Q: What does RPBE at r2SCAN's lattice give for a pair made of substitutional P on the Si site and substitutional B on the Si site in 3C-SiC (space group No. 216) (3C polytype, charge state 0, point group Cs)?
A: The mean P–C distance (defect P to 4 C neighbours) is 1.832 Å and the mean B–C distance (defect B to 3 C neighbours) is 1.747 Å.